Calculations on 1T-HfS2 (under uniaxial strain of -4.5% in the [11-20] direction, other dimensions fixed) with BEEF-vdW yield a ΔE vs. the undeformed cell of 22.29 meV atom⁻¹ and a uniaxial stress (tension positive) of -6.756 GPa.

Calculations on In2Ga4NP4As [P1] (+1% biaxial strain in the (100) plane) with PET-OMAD-S+D3(BJ) (machine-learned potential) yield a ΔE vs. the undeformed cell of 1.736 meV atom⁻¹ and an average in-plane normal stress (+ tensile, − compressive) of 1.385 GPa.

With MACE-MPA-0+D3(BJ) (machine-learned potential), we obtain for PtS2 [R-3m, rhombohedral] ((0001) in-plane biaxial strain of -3.6%) a ΔE vs. the undeformed cell of 29.57 meV atom⁻¹ and an average in-plane normal stress (+ tensile, − compressive) of -7.167 GPa.

With DFT-LDA, we obtain for NaAgF2 [P21/m, monoclinic] (+1% axial strain in the [100] direction) a ΔE vs. the undeformed cell of 0.324 meV atom⁻¹ and a uniaxial stress (tension positive) of 0.818 GPa.

Calculations on Cs3PS3 [R3m, rhombohedral] (-0.75% axial strain in the [1-100] direction) with GGA-PBEsol yield a ΔE vs. the undeformed cell of 0.085 meV atom⁻¹ and a uniaxial stress (tension positive) of -0.113 GPa.

Calculations on α-SnS [Pnma, orthorhombic] ((001) in-plane biaxial strain of -0.75%) with GGA-PBEsol (remark: doubtful: it relaxed to a cell whose proportions differ from the given one's by over 8%) yield a ΔE vs. the undeformed cell of 0.548 meV atom⁻¹ and an average in-plane normal stress (+ tensile, − compressive) of -0.443 GPa.

With PET-MAD-S 1.6 (machine-learned potential), we obtain for Li2O [P42/mnm] (-1.5% uniaxial strain along [100]) a ΔE vs. the undeformed cell of 0.264 meV atom⁻¹ and a uniaxial stress (tension positive) of -0.418 GPa.

Calculations on CsKPdCl4 [Pmmm, orthorhombic] ((001) in-plane biaxial strain of -3%) with DFT-LDA yield a ΔE vs. the undeformed cell of 6.503 meV atom⁻¹ and an average in-plane normal stress (+ tensile, − compressive) of -1.234 GPa.